Task: estimate the vdW-DF-cx result for Ni5Co(001) surface in P2/m, #10 (18.0 Å slab).
Answer: density of states N(E) averaged over approximately E_F ± 0.2 eV 1.403 states/eV per atom, spin polarization around the Fermi energy -76.99 % and largest local magnetic moment (spin contribution) 1.709 Bohr magnetons

Q: What does r2SCAN give for YMgGe(001) surface in I4/mmm, #139 (22.7 Å slab)?
A: The density of states N(E) averaged over approximately E_F ± 0.2 eV is 0.278 states/eV per atom.

Q: What does HSE06 give for Co6TaSi6(10-11) surface in P6/mmm, #191 (3.6 Å slab)?
A: The density of states N(E) averaged over approximately E_F ± 0.2 eV is 0.254 states/eV per atom.

Task: estimate the BEEF-vdW result for BaCa2Zn2Ga2 in R-3m.
Answer: density of states N(E) averaged over approximately E_F ± 0.2 eV 0.469 states/eV per atom

Task: estimate the r2SCAN result for YNb2Ru3 in P4/mmm.
Answer: density of states N(E) averaged over approximately E_F ± 0.2 eV 0.780 states/eV per atom

Task: estimate the HSE06 result for NiSrSi2(11-20) surface in R3m, #160 (7.8 Å slab).
Answer: density of states N(E) averaged over approximately E_F ± 0.2 eV 0.374 states/eV per atom

Task: estimate the HSEsol result for Sn4AuNi2(11-20) surface in R-3m, #166 (6.3 Å slab).
Answer: density of states N(E) averaged over approximately E_F ± 0.2 eV 0.448 states/eV per atom

Task: estimate the PBEsol result for a (10-10) film of CoPt (about 9 Å thick).
Answer: density of states N(E) averaged over approximately E_F ± 0.2 eV 1.046 states/eV per atom, spin polarization around the Fermi energy -45.21 % and largest local magnetic moment (spin contribution) 1.954 Bohr magnetons

Q: What does BEEF-vdW give for a film with its surfaces parallel to the (10-10) planes of GaAu (approximately 10 Å thick, with Si on the outermost Ga sites) (remark: doubtful)?
A: The density of states N(E) averaged over approximately E_F ± 0.2 eV is 0.345 states/eV per atom.

Task: estimate the r2SCAN result for PtRh(110) surface in I41/amd, #141 (9.5 Å slab).
Answer: density of states N(E) averaged over approximately E_F ± 0.2 eV 1.625 states/eV per atom

Q: What does r2SCAN give for AgPd4O8(110) surface in C2/m, #12 (10.4 Å slab)?
A: The density of states N(E) averaged over approximately E_F ± 0.2 eV is 0.559 states/eV per atom.

Q: What does LDA give for the (010) surface of V2CuGa in P21/m (9.4 Å film)?
A: The density of states N(E) averaged over approximately E_F ± 0.2 eV is 0.784 states/eV per atom.

Task: estimate the r2SCAN result for the (010) surface of LuNi in Pnma (4.0 Å film).
Answer: density of states N(E) averaged over approximately E_F ± 0.2 eV 0.466 states/eV per atom

Task: estimate the HSE06 result for Au3Co2Ti3(10-10) surface in P-62m, #189 (11.8 Å slab).
Answer: density of states N(E) averaged over approximately E_F ± 0.2 eV 0.553 states/eV per atom

Task: estimate the PBEsol result for vanadium in Pm-3n, #223.
Answer: density of states N(E) averaged over approximately E_F ± 0.2 eV 1.359 states/eV per atom

Task: estimate the PBEsol result for In4AsSb3 in C2/m, #12.
Answer: density of states N(E) averaged over approximately E_F ± 0.2 eV 0.581 states/eV per atom, arithmetic mean of the Voigt and Reuss shear moduli 18.72 GPa, Young's modulus E in the Hill approximation 50.80 GPa, polycrystalline Poisson's ratio ν (Hill average) 0.357, polycrystalline longitudinal sound velocity 3.434 km s⁻¹ and S-wave velocity of the polycrystalline material 1.621 km s⁻¹

Q: What does PBEsol give for a film with its surfaces parallel to the (100) planes of InPd2Ti2 (around 11 Å in thickness, indices relative to the ordered structure's axes, outermost Pd exchanged for Cu) (remark: doubtful: the cells may be in different spin or electronic states, so their differences needn't come from the stated change)?
A: The density of states N(E) averaged over approximately E_F ± 0.2 eV is 1.049 states/eV per atom.

Q: What does LDA give for the (110) surface of La5Ag4Al in P4/mmm (10.6 Å film)?
A: The density of states N(E) averaged over approximately E_F ± 0.2 eV is 1.125 states/eV per atom.

Q: What does r²SCAN+D3(BJ)-ATM give for InZrSc(10-10) surface in P63/mmc, #194 (13.0 Å slab) (remark: doubtful: the cells may differ in a second way, such as a distortion that only some of them made, so their differences needn't come from the stated change)?
A: The density of states N(E) averaged over approximately E_F ± 0.2 eV is 1.285 states/eV per atom.

Q: What does HSE06 give for Ag5Ba3(010) surface in Cmcm, #63 (11.6 Å slab) (remark: doubtful)?
A: The density of states N(E) averaged over approximately E_F ± 0.2 eV is 0.434 states/eV per atom.

Q: What does PBEsol give for hcp nickel(11-20) surface (3.7 Å slab) (remark: doubtful)?
A: The density of states N(E) averaged over approximately E_F ± 0.2 eV is 1.724 states/eV per atom.

Q: What does r²SCAN+SOC give for Heusler SnPd2Sc(110) surface in Fm-3m, #225 (4.6 Å slab)?
A: The density of states N(E) averaged over approximately E_F ± 0.2 eV is 0.573 states/eV per atom.

Q: What does r2SCAN give for the (11-20) surface of Ag4Cu3Al in R3m (7.0 Å film)?
A: The density of states N(E) averaged over approximately E_F ± 0.2 eV is 0.263 states/eV per atom.

Task: estimate the r2SCAN result for In2AuPd2(100) surface in P4/mbm, #127 (3.7 Å slab).
Answer: density of states N(E) averaged over approximately E_F ± 0.2 eV 0.656 states/eV per atom

Q: What does PBEsol give for NbTiSi4(110) surface in F222, #22 (6.2 Å slab)?
A: The density of states N(E) averaged over approximately E_F ± 0.2 eV is 0.645 states/eV per atom.

Q: What does HISS give for the (101) surface of Ir5Pt in P4/mmm (10.6 Å film)?
A: The density of states N(E) averaged over approximately E_F ± 0.2 eV is 0.705 states/eV per atom.

Q: What does rMS-RPBEl give for Al12Cr(001) surface in Im-3, #204 (11.2 Å slab)?
A: The density of states N(E) averaged over approximately E_F ± 0.2 eV is 0.418 states/eV per atom.

Task: estimate the rMS-RPBEl result for Mo6TaTi2 in C2/m, #12.
Answer: density of states N(E) averaged over approximately E_F ± 0.2 eV 0.854 states/eV per atom

Task: estimate the PBEsol+SOC result for uranium oxyselenide(100) surface in P4/nmm, #129 (7.6 Å slab) (remark: doubtful).
Answer: density of states N(E) averaged over approximately E_F ± 0.2 eV 1.595 states/eV per atom

Task: estimate the PBEsol result for FeTaSi(100) surface in Pnma, #62 (12.2 Å slab).
Answer: density of states N(E) averaged over approximately E_F ± 0.2 eV 0.804 states/eV per atom, spin polarization around the Fermi energy -8.56 % and largest local magnetic moment (spin contribution) 1.143 Bohr magnetons

Q: What does r2SCAN give for the (11-20) surface of MgSc2N in P63/mmc (4.8 Å film)?
A: The density of states N(E) averaged over approximately E_F ± 0.2 eV is 1.109 states/eV per atom.

Q: What does r²SCAN+D3(BJ)+SOC give for Au4RhY5 in P4/mmm, #123?
A: The density of states N(E) averaged over approximately E_F ± 0.2 eV is 0.551 states/eV per atom.